PBEsol gives Se-site Te (TeSe) in MgAl₂Se₄ [I4̄2m, tetragonal] (1 in 20) a substitution energy of 0.85 eV.

rSCAN gives a neutral Hf interstitial (Hfᵢ) in Hf₄BC₃ [Pm3̄m, cubic] (32-atom cell, from the pure elements) (remark: doubtful: it includes the strain energy of another functional's geometry) a formation energy of 8.05 eV.

r²SCAN gives O-site B (BO) in anti-ThCr2Si2-type La₂BiO₂ (10% B) a lattice constant c of 13.57 Å, a mean distance from the doped site to its 4 nearest neighbours of 2.526 Å and a change in volume per atom of -0.218 %.

LDA gives a (100) slab of Sc₂MoSi₂ [P4/mbm, tetragonal] (10.0 Å film) a density of states within about 0.2 eV of the Fermi level of 0.826 states/eV per atom.

LDA predicts that a (100) slab of Ti₂Co₂Cu [P4/mbm, tetragonal] (6.7 Å film) has a work function of 3.52 eV.

HSE06 gives a (110) slab of Ti₂Ru₃Ni₂Al₃ [P4mm, tetragonal] (6.4 Å film) a computed band gap of 0.00 eV.

HSE06 predicts that a (101̄0) slab of Pt₂Ag [P3̄m1, trigonal] (11.9 Å film) (remark: doubtful: it includes the strain energy of another functional's geometry) has a surface energy of 1.59 J/m2.

MACE-MPA-0 (machine-learned potential) gives Ga-site Sn (SnGa) in LaRh₂GaGe [I4mm, tetragonal] (1 in 5) a substitution energy of 0.39 eV.